Simulation summary

With r²SCAN, we obtain for PdCu3 (I4/mmm) a density ρ of 9.95 g/cm^3, an energy relative to competing phases of 12 meV per atom, an atomization energy per atom of 4.04 eV per atom and a total DOS at the Fermi energy of 0.31 per eV per atom.
Calculations on BeF2 (C2/m) with r2SCAN+rVV10 yield a calculated Eg of 9.24 eV.
With band alignment (HSE06, as a correction to r2SCAN+rVV10), we obtain for a (001)-oriented Dy3CdO2(BH4)2Br4F surface (Pm) (remark: 4f levels left out) a minimum band offset relative to GaAs (HSE06) of 0.55 eV, an Ev(GaAs) − Ev (HSE06, lowest-energy facet) of 2.64 eV and a HSE06 conduction band offset relative to GaAs for the most stable surface of 0.55 eV.
Calculations on HfAl8C7 (R3m) with r²SCAN yield a calculated Eg of 0.00 eV.
Calculations on Ru2HfGa (R-3m) with r²SCAN yield a net magnetization of 0.00 Bohr magnetons per atom.
Calculations on CuInTeS (Cc) with r2SCAN+rVV10 yield an E_f of -0.46 eV per atom.
Calculations on calcite-type AlBO3 with r²SCAN yield a density ρ of 3.60 g/cm^3, an energy relative to competing phases of 2 meV per atom and an atomization energy per atom of 6.62 eV per atom.
Calculations on a (100)-oriented Mg2IrH5 surface (P4/nmm) with r²SCAN yield an E_surf of 0.66 J/m^2.
Calculations on a (100)-oriented In5Bi3O surface (I4/mcm) with r2SCAN+rVV10 yield a workfunction of 4.23 eV.
With r²SCAN, we obtain for Rb2Ti2O5 (P-43m) a G-modulus of 10 GPa and an elastic modulus (E) of 26 GPa.
Calculations on Cs12SiTe3F10 (Im-3m) with HSE yield a volume of 31.7 Å³ per atom.
With r²SCAN, we obtain for RbK2Pt8 (P63/mmc) a B0 of 122 GPa.
With HSE, we obtain for Ca2HfGeO6 (P21/c) an E_f of -2.90 eV per atom.
With r2SCAN+U+rVV10, we obtain for VO[BO2(OH)2] (P-1) a density ρ of 2.62 g/cm^3 and an energy relative to competing phases of 63 meV per atom.
Calculations on PdCu3Sb2 (P-4m2) with r²SCAN yield a net magnetization of 0.00 Bohr magnetons per atom.
With GGA-PBEsol, we obtain for CsHf12C3N12 (C2/m) a B0 of 95 GPa.
With r2SCAN, against HSE06's band edges, we obtain for a Cd substitutional on In in InO (I4/mmm) a deepest defect level measured from the nearest band edge of 0.70 eV and a dopant acceptor ionisation energy from the valence-band edge of 0.70 eV.
With G0W0 with spin-orbit coupling, we obtain for Na2SrGeS4 (I-42m) a calculated Eg of 4.60 eV. When Na2SrGeS4 (trigonal) is measured, the band gap is 3.8 eV.
Calculations on Cs2Mg2AlSbTe3 (Cm) with HSE06+D3 yield a volume of 34.5 Å³ per atom.
With r²SCAN, we obtain for a (10-14)-oriented Ta26C27 surface (R-3m) an E_surf of 2.42 J/m^2.
Calculations on NiHf11O24 (P-1) with r2SCAN+U yield a density ρ of 9.76 g/cm^3 and an energy relative to competing phases of 58 meV per atom.
Calculations on K8FeSb7S16 (C2) with r2SCAN+rVV10 yield a density ρ of 3.14 g/cm^3, an energy relative to competing phases of 31 meV per atom and an atomization energy per atom of 3.39 eV per atom.
Calculations on a (100)-oriented In2Cr3O12 surface (Pbcn) (spin-restricted) with r²SCAN yield an E_surf of 0.40 J/m^2.
With r²SCAN, we obtain for Co5Ga4Ge (R-3m) a max. atomic moment of 0.84 Bohr magnetons, a Js of 0.00 T, an absolute spin polarisation at the Fermi level of 0.00 % and a lowest energy among non-FM spin configurations, referenced to FM of -13 meV per magnetic atom.
With r²SCAN, we obtain for HfTa2C2 (P63mc) (spin-restricted) a density ρ of 14.07 g/cm^3, an atomization energy per atom of 8.29 eV per atom and a total DOS at the Fermi energy of 0.271 per eV per atom.
With r2SCAN+rVV10, we obtain for a (110)-oriented SnGe2O6 surface (P42/mnm) an E_surf of 1.38 J/m^2.
Calculations on BaNb2O3 (I4/mmm) with r²SCAN yield a B0 of 162 GPa.
Calculations on MgBeSe2 (I-42d) with r²SCAN yield a B0 of 63 GPa.
Calculations on BiInO2F2 (P21/c) with HSE yield a calculated Eg (direct) of 3.17 eV, a calculated Eg (with SOC) of 2.89 eV, a density ρ of 7.97 g/cm^3 and an energy relative to competing phases of 36 meV per atom.
With GGA-PBEsol, we obtain for La2Pt2O7 (Fd-3m) a G-modulus of 74 GPa and an elastic modulus (E) of 198 GPa.
With r²SCAN, we obtain for Ru2Rh2Al3Sn2 (I4/mmm) an E_f of -0.63 eV per atom.
Calculations on Ba7NiFe8As16O44 (Pm) with r2SCAN+U yield a density ρ of 4.58 g/cm^3.